Computed values

CoMnNi3Pd3 [P-4m2], under uniaxial strain of -1% in the [001] direction by SevenNet-l3i5 (machine-learned potential) -> E(ε) − E(0) 0.453 meV atom⁻¹, axial stress under uniaxial loading (tensile positive) -1.088 GPa
InN7Sc3Y3 [R3m], [0001] axis strained by +3%, remaining dimensions unchanged by PBE -> E(ε) − E(0) 12.21 meV atom⁻¹, axial stress under uniaxial loading (tensile positive) 10.06 GPa
GeN2OSi [P21], +1.2% isotropic strain within the (001) plane by LDA -> E(ε) − E(0) 2.780 meV atom⁻¹, average in-plane stress (tensile positive) 3.064 GPa
ilmenite-type LiNbO3 [R-3], -0.75% isotropic strain within the (0001) plane by PET-OMAD-S (machine-learned potential) -> E(ε) − E(0) 1.215 meV atom⁻¹, average in-plane stress (tensile positive) -2.289 GPa
InO3Sc [R3c], -0.5% isotropic strain within the (10-10) plane by PBEsol -> E(ε) − E(0) 0.485 meV atom⁻¹, average in-plane stress (tensile positive) -1.268 GPa
Na4PtRuSb4 [C2/m], under uniaxial strain of +0.75% in the [010] direction by MACE-MPA-0 (machine-learned potential) -> E(ε) − E(0) 0.178 meV atom⁻¹, axial stress under uniaxial loading (tensile positive) 0.297 GPa
C4Ge4Si7Sn [P3m1], +1.6% (0001) biaxial strain, out-of-plane dimension fixed by PET-OMat-S (machine-learned potential) -> E(ε) − E(0) 5.283 meV atom⁻¹, average in-plane stress (tensile positive) 3.167 GPa
O2Si [P6222], [1-100] axis strained by +1.5%, remaining dimensions unchanged by PBEsol -> E(ε) − E(0) 1.695 meV atom⁻¹, axial stress under uniaxial loading (tensile positive) 2.961 GPa
Ba3SrO4 [Pm-3m], +3% uniaxial strain along [001] by rigid-ion Morse (force field) -> E(ε) − E(0) 6.773 meV atom⁻¹, axial stress under uniaxial loading (tensile positive) 3.423 GPa
MnFe3Ni4 [P2/m], +1.5% biaxial strain in the (001) plane by CHGNet 0.3.0 (machine-learned potential) -> E(ε) − E(0) 2.840 meV atom⁻¹, average in-plane stress (tensile positive) 2.698 GPa
HfMoN2 [Pnnm], [010] axis strained by +1%, remaining dimensions unchanged by PET-OMAD-S (machine-learned potential) -> E(ε) − E(0) 2.152 meV atom⁻¹, axial stress under uniaxial loading (tensile positive) 6.390 GPa
Al4MgO8Zn [F-43m], under uniaxial strain of -1% in the [001] direction by rigid-ion Morse (force field) -> E(ε) − E(0) 0.374 meV atom⁻¹, axial stress under uniaxial loading (tensile positive) -1.265 GPa
CdHgSSe [R3m], under uniaxial strain of -1% in the [0001] direction by PBE -> E(ε) − E(0) 0.531 meV atom⁻¹, axial stress under uniaxial loading (tensile positive) -0.576 GPa
B2 CoAl [Pm-3m], +0.75% uniaxial strain along [001] by PET-MAD-S 1.6 (machine-learned potential) -> E(ε) − E(0) 0.506 meV atom⁻¹, axial stress under uniaxial loading (tensile positive) 1.992 GPa
Si3Sn [P3m1], +1.6% (0001) biaxial strain, out-of-plane dimension fixed by PET-OMAD-S (machine-learned potential) -> E(ε) − E(0) 6.029 meV atom⁻¹, average in-plane stress (tensile positive) 2.520 GPa
Pb7S4Se3 [R-3m], under uniaxial strain of +0.75% in the [0001] direction by PET-OMat-S (machine-learned potential) -> E(ε) − E(0) 0.196 meV atom⁻¹, axial stress under uniaxial loading (tensile positive) 0.302 GPa